Calculations on the reaction CH3OH* → CH3* + OH* on Rh(111) precovered with 11.9 O per nm² (1.01 nm² cell) with optB88-vdW//rev-vdW-DF2 (remark: not checked against measurements) yield a ΔrE for separately adsorbed species of 1.03 eV.

With HSE06 ΔSCF on r2SCAN geometries, we obtain for amorphous In-Ga oxide (In:Ga = 1:2) (defect-free, quenched sample 6) (remark: such values missed their lab check; a learned potential made the glass) a change in the mean O 1s − In 3d binding energy difference relative to crystalline In2O3 of 0.30 eV and a change in the mean core-level separation Eb(O 1s) − Eb(Ga 2p) compared with the β-Ga2O3 crystal of -0.16 eV.

With TASK on r2SCAN geometries, we obtain for the F-43m SiGe host with thallium incorporated at 1.56% of the silicon lattice positions (3.7×10²⁰ cm⁻³) (periodically doped ordered alloy, neutral impurities, r2SCAN cell parameters from before doping, excluding SOC) (remark: the same calculation in HSE06 missed its lab check) a computed ΔEg on doping (host-like band edges) of -0.133 eV.

With HSE06-D3(BJ)//r2SCAN+rVV10, we obtain for the reaction SiH2Cl* → SiH2* + Cl* (decomposition of an adsorbed fragment; the group's Cl moves to a surface Si atom that is three or more bonds from its site, and its Si atom bonds to a surface Si atom that is two bonds from its site) at the two atoms of one dimer (Si-SiH2Cl and Si-Cl) on otherwise clean Si(001)-2×1, with one P atom in the nearest like top site that isn't bonded to the site (2.36 nm² cell) (remark: not checked against measurements; the reference surface relaxed to a lower form) a ΔE to the best-site product found of -0.76 eV.

With r2SCAN+rVV10, we obtain for Ba-doped antipolar orthorhombic Pbca ZrO2 with 6.25% Ba on the cation sites and 3.12% charge-compensating O vacancies on the O sites (epitaxially strained to the (001) plane of the polar phase at 0% biaxial strain, in its own lowest-energy orientation, single Zr30Ba2O62 SQS) (remark: not checked against measurements) a total energy difference with respect to the Pca2_1 ferroelectric film of -21.2 meV per formula unit.

Calculations on Ge-site Al (Al_Ge) in α-quartz GeO2 (spin magnetic moments of 2 and 1 μB in charge states +1 and 0, respectively, metastable in charge state +1) with r²SCAN (remark: one charge would lose its carrier to a band; such energies were too low in their lab check) yield a vertical PL energy, conduction band electron captured by the defect at q = +1 of 3.86 eV and a vertical valence-band-to-defect transition energy, initial charge +1 of 0.36 eV.

With r2SCAN+rVV10, we obtain for layered hexagonal (held flat) GaN with Ca on 8.33% of the cation sites and Zr on 8.33% of the cation sites (clamped to the wurtzite phase's (0001) plane at -2% biaxial strain, one quasi-random Ga40Ca4Zr4N48 cell) an effective coordination number of N of 3.0 and a mean bond length at N sites of 1.870 Å.

Calculations on the reaction Cu(Me-amd)* → Cu(CH3NC(CH3)NCH2)* + H* on Al-terminated θ-CuAl2(001) precovered with 6.2 C2H5 per nm² (1.46 nm² cell, Me-amd: N,N'-dimethylacetamidinate) with optB88-vdW//rev-vdW-DF2 (remark: the same calculation in rev-vdW-DF2 missed its lab check on clean surfaces' barriers; the surface itself rearranges; the layer rearranges into a higher form than its reference, and a lower one may exist; the layer has a lower arrangement that the search missed) yield an activation energy from the adsorbed reactant of 1.68 eV.

Calculations on an O vacancy near the interface of SiO2 on relaxed Si0.25Ge0.75(001) (2.9 Å into the amorphous SiO2 from interface 2, at a site bonded to 2 Si) with HSE06 (remark: one site in one model; this method missed its lab check) yield an isotropic hyperfine coupling constant A_iso of the 29Si nucleus with the most spin density, charge state +1 of -1132.0 MHz.

With HSE06-D3(BJ)//r2SCAN+rVV10, we obtain for the etch step (*N)2(*NH)Si(OH) + H2O(g) + H2O(g) → (*N)2Si(OH)2···*NH2 + H2O(g) (H2O adding across the Si-N back bond (to *NH), with a second H2O as the proton's relay) on amorphous Si3N4 surface terminated with 4.3 NH2 and 4.3 NH per nm² (the Si of the starting SiON₃ unit, with bonds of 1.64 Å to O and 1.71, 1.79, 1.86 Å to N, 1.16 nm² cell) (remark: not checked against measurements; one patch of a glass that a learned potential made; one site of one small amorphous model; the surface is metastable, as it has a lower form) a coadsorption energy E_coads of both reactant molecules (negative = bound) of -1.32 eV.

With LAK on r2SCAN geometries, we obtain for InSb:Hg (F-43m, N_Hg = 4.5×10²⁰ cm⁻³, 3.12% of In sites) (periodic dopant array, charge state q = 0, cell fixed to the undoped r2SCAN+rVV10 lattice, no SOC) (remark: not checked against measurements) an EV − EF of 0.191 eV and a conduction band edge energy measured from the Fermi level of 0.471 eV.

Calculations on the C–Al complex (C_Si–Al_Si) in β-CSi (3C polytype, charge 0, spin 1/2, about Cs symmetry, nucleus: Si with 4 C at 1.86 to 1.94 Å, 1.94 Å from the atom with the most spin, mean of 2 alike) with HSE06 (remark: the isotropic part lacks core polarization) yield a ²⁹Si HFC Axx (principal value of smallest magnitude) of 21.9 MHz, a median-magnitude eigenvalue of A(²⁹Si) of 25.1 MHz and a largest-magnitude principal value of the ²⁹Si hyperfine tensor of 26.8 MHz.

Calculations on an O atom (neighbours Ga at 1.92 Å (which has 4 O), Zn at 2.16 Å (4 O), In at 2.16 Å (6 O), In at 2.23 Å (5 O); 1.53 Å from the defect) at an O vacancy (charge +2; the missing O was bonded to 1 In and 2 Ga; nearest metals Ga at 2.0 Å, In at 2.1 Å, In at 2.8 Å, Ga at 3.0 Å and Ga at 3.1 Å) in amorphous InGaZnO4 (cooled at 270 K/ps) with r2SCAN ΔSCF (remark: not checked against measurements; a learned potential made the glass; without the cell's charged background, about 0.2 eV higher per unit of positive charge) yield an O 1s core-level binding energy shift relative to the O average in the defect-free film of 1.13 eV.

With r²SCAN, we obtain for a (111)-oriented intermetallic CuPd surface (space group Pm-3m) (slab thickness 15.5 Å, 1×1 cell, relaxed, interplanar spacing at the cleavage plane 0.86 Å, terminations Cu and Pd, Pd side, Pd site at depth 1.52 Å from the outermost atom) an out-of-plane displacement Δz from the bulk site (positive outward) of 0.08 Å, an in-plane shift Δr∥ from the bulk lattice site of 0.00 Å, a partial charge from Bader analysis of -0.21 e and a nearest Pd–Cu separation of 2.543 Å.

With DD-PBE0 on HSE06 geometries, we obtain for Ti-site Os (Os_Ti) in rutile O2Ti (charge +3, spin 1/2, about D2h symmetry, nucleus: O with 3 Ti at 1.93 to 2.00 Å, 3.5 Å from the atom with the most spin, mean of 4 alike) a ¹⁷O isotropic hyperfine coupling constant of -0.10 MHz, a ¹⁷O anisotropic hfi parameter (A∥ − a)/2 of -0.77 MHz and a site spin magnetisation (Voronoi-cell integration) of 0.003 electrons.

With PBE0-D3(BJ)//ωB97X-D3(BJ), we obtain for the gas-phase reaction of Co(CO)3 with CH3OH giving the oxidative-addition product CoH(CH3O)(CO)3 (remark: the same calculation in ωB97M-V missed its lab check on activation energies) a 298 K activation enthalpy for the doublet channel measured from the separated-reactant asymptote of 96.9 kJ mol⁻¹.

With r2SCAN on HSE06 geometries, we obtain for In on Ga's site next to Mg on Ga's site in beta-Ga2O3 (space group C2/m) (charge +1, spin 1, on the Ga site with 6 O at a mean 2.00 Å and the Ga site with 6 O at a mean 2.00 Å, about C1 symmetry, nucleus: Ga with 4 O at 1.81 to 1.91 Å, 3.65 Å from the atom with the most spin) a ⁶⁹Ga quadrupole coupling constant of 28.4 MHz and a site spin magnetisation (Voronoi-cell integration) of -0.006 electrons.

Calculations on an O atom (bonded to Ru; one of 3 alike) of intact adsorbed RuO4 on aminated monoclinic HfO2(001) (bridging NH2: 3.8 nm⁻², bridging OH: 3.8 nm⁻²) (adsorbed at an areal density of 0.95/nm²) with HSE06 ΔSCF on r2SCAN+rVV10 geometries (remark: not checked against measurements; the surface is metastable, as it has a lower form; less sure, as electrons probably drifted into a level that the hole pulls down) yield an O 1s binding energy shift relative to O bonded to Ru in gas-phase RuO4 of -2.55 eV.

With rev-vdW-DF2, we obtain for TiI4 adsorbed on H-precovered (17.1 nm⁻²) Al-terminated Al3Ti(110) (lateral cell area: 1.4 nm²) (remark: the surface itself rearranges; the layer rearranges into a higher form than its reference, and a lower one may exist; an adsorbed state may be short-lived; it may split as it lands; the search may have missed a lower arrangement of the layer) a q_ads (Bader) of -1.20 e, a work function change upon adsorption, ΔΦ of 0.46 eV and a wavenumber of the stiffest harmonic adsorbate mode of 269 cm^-1.

With LAK on r2SCAN geometries, we obtain for an O atom (bonded to 1 In and 3 Zn; 3.62 Å from the defect) at an O vacancy holding one H (charge -1; as H on metal; the missing O was bonded to 2 In and 2 Zn; nearest metals In at 1.9 Å, Zn at 2.1 Å, Zn at 2.1 Å, In at 2.2 Å and Zn at 3.5 Å) in amorphous In-Zn oxide (In:Zn = 1:2) (remark: such values missed their lab check; a learned potential made the glass; it may ionize in a larger cell; metals trap two of the electrons, and in HSE06 such forms are almost never as stable as charge +1) a C_Q(¹⁷O) of 2.44 MHz.

With LDA, we obtain for 6L WSe2 (AbA/CaC/AbA/BcB/CaC/AbA) (sites labeled bottom to top, uppercase for anions and lowercase for cations) (remark: not checked against measurements) a ΔV (electrostatic potential averaged over atomic sites, layer 2 − layer 1, counted from the bottom) of 76.6 mV, a ΔV (electrostatic potential averaged over atomic sites, layer 3 − layer 2, counted from the bottom) of -64.0 mV, a ΔV (electrostatic potential averaged over atomic sites, layer 4 − layer 3, counted from the bottom) of -65.4 mV, a ΔV (electrostatic potential averaged over atomic sites, layer 5 − layer 4, counted from the bottom) of -65.5 mV and a ΔV (electrostatic potential averaged over atomic sites, layer 6 − layer 5, counted from the bottom) of -78.4 mV.

With rev-vdW-DF2, we obtain for the reaction Ir(acac)3(g) + 3/2 SiH4(g) → Ir(s) + 3/2 SiH3OC(CH3)(CHC(CH3)(O))(g) + 3 C2H4(g) + 3/2 CO2(g) (acac: acetylacetonate) (remark: this method missed its lab check, putting depositions too far uphill) an electronic contribution to the reaction energy of 0.48 eV, a reaction free energy at 200 °C with each gas at 1 bar of -2.55 eV, a reaction free energy at 300 °C with each gas at 1 bar of -3.15 eV and a reaction free energy at 400 °C with each gas at 1 bar of -3.74 eV.

Calculations on a vacuum-separated Hf0.5Zr0.5O2 (011) slab containing 8 cation planes and constructed from the non-centrosymmetric orthorhombic structure (space group Pca2_1) (P ∥ c, alternating Hf/Zr planes, ε_biaxial = -3%, clean) with r2SCAN+rVV10 (remark: the same calculation in HSE06 missed its lab check; it may have no barrier to the lower form; only metastable; the k-mesh can miss a band edge) yield an ionization energy from the bulk VBM at the positive polar surface of 6.52 eV and a depth of the bulk valence band maximum below the vacuum level of the negative polar face of 7.97 eV.

With RPBE//r2SCAN+rVV10, we obtain for the reaction Cu(tfac)* + Cl* + Htfac(g) → Cu(tfac)2* + HCl(g) (tfac = trifluoroacetylacetonate) at a top Cu atom (originally bonded to 4 Cl) on (001) CuCl2 (A = 1.67 nm² per surface cell) (remark: not checked against measurements; a lower magnetic state may exist; a state is an ion pair, not a neutral adsorbed molecule; its electronic state is in doubt) a ΔE_rxn for the ligand-uptake step of 0.66 eV.

Calculations on a Zn atom (bonded to 4 O; 2.83 Å from the defect) at an O vacancy holding two H (charge +2; as one H on metal and a hydroxyl; the missing O was bonded to 2 In and 2 Zn; nearest metals In at 2.1 Å, In at 2.2 Å, Zn at 2.6 Å, Zn at 3.1 Å and Zn at 3.2 Å) in a-InGaZnO (In:Ga:Zn = 2:1:3) with r²SCAN (remark: such values missed their lab check; a learned potential made the glass) yield a C_Q(⁶⁷Zn) of 15.4 MHz and a quadrupole asymmetry parameter η of 0.35.

With r2SCAN+rVV10, we obtain for Pb on N's site in free-standing monolayer h-BN (remark: the conduction band edge is a weakly bound state; such values missed their lab check) an E_CBM - E(+/2+) of 6.90 eV, an E_CBM - E(0/+) of 4.15 eV and an E_CBM - E(-/0) of 1.73 eV.

Calculations on the reaction Si-O + CH3OH → Si-OCH3 + H-O of one molecule with one Si-O bond in porous OSG low-k dielectric (SiCOH) with Si:CH3 = 3:2 (represented by Si27C18O45H54) (for one 1.61 Å Si–O bond chosen for its low-energy transition state, attacked Si coordinated by 4 O, leaving O by 2 Si, Si–O–Si angle 148°) with rev-vdW-DF2 on r2SCAN+rVV10 geometries (remark: barely checked against measurements; the glass is a bond-switching model; probably about 0.2 eV too low, to judge by coupled cluster on molecules) yield a reaction barrier measured from the free molecule and the empty glass of 0.69 eV and an activation energy relative to the molecule's lowest-energy state next to the bond of 0.94 eV.

With DD-r2SCAN, we obtain for Mn on B's site in cubic BAs (space group F-43m) (net spin 3 μB at charge +1 and 4 μB at charge 0) (remark: may be a broken-symmetry spin state; from an extrapolated curve; such barriers missed their lab check, and real ones can be far lower) a classical barrier for hole capture at charge state 0 (configuration-coordinate diagram) of 0.00 eV.

With B3LYP-D4/C-PCM, we obtain for the first transition state for Sc-N bond cleavage by F⁻ in the ScN cluster model ScF2(H2O)-NHSc(OH)2(H2O) in water (3 further explicit waters, etchant at 1 mol/L, a path on which the metal first binds the new group; at this point: Sc-F forms) a r(Sc–N_leaving) of 2.227 Å, a magnitude of the imaginary wavenumber of 114 cm^-1, a scandium–fluorine separation along the forming bond of 2.658 Å and an angle θ between the incipient bond and the bond to the leaving group (LG) of 77 deg.

Calculations on a Ga atom (bonded to 4 O; 3.19 Å from the defect) at interstitial H (charge -1; as a hydroxyl; nearest metals Ga at 2.6 Å, In at 2.6 Å, In at 2.6 Å, Ga at 3.1 Å and In at 3.2 Å) in a-In-Ga-O (cation ratio In:Ga = 1:1) with r²SCAN (remark: not checked against measurements; a learned potential made the glass; it may ionize in a larger cell; metals trap two of the electrons, and in HSE06 such forms are almost never as stable as charge +1; includes a lasting rearrangement of the glass; without the cell's charged background, about 0.2 eV higher per unit of positive charge; with the core hole its sign may differ) yield a ΔEB(Ga 1s, initial state) with respect to the pristine-film Ga average of -0.47 eV and a Ga 1s binding energy shift in the initial-state approximation, relative to the same atom without the defect of -0.04 eV.

Calculations on a Ta atom (bonded to 5 F and H) of intact adsorbed TaF5 on H-capped Si(111) with H bonded 1:1 to the top-layer Si atoms (adsorbed at an areal density of 0.87/nm²) with PBEsol ΔSCF on r2SCAN+rVV10 geometries (remark: its lab check passed, but had no case like this; its calibration, in a metal, may not carry over; less sure, as electrons probably drifted into a level that the hole pulls down; less sure for a transition metal in a compound) yield a Ta 4f7/2 core-level binding energy (CLBE, from the surface's pre-adsorption vacuum level, aligned to one measured peak) of 32.64 eV.

With ωB97M-V//ωB97X-D3(BJ), we obtain for the gas-phase protolysis Rh(hfac)(CO)2 + (CH3)2NNH2 → Rh(CH3N(CH3)NH)(CO)2 + Hhfac (Hhfac: hexafluoroacetylacetone (enol), hfac: hexafluoroacetylacetonate) (remark: this method missed its lab check on activation energies; a lower saddle may exist; one step's saddle wasn't found in DFT) a relative enthalpy ΔH of the singlet TS in step 1 of 2 at 298 K (separated reactants as zero) of 40.3 kJ mol⁻¹.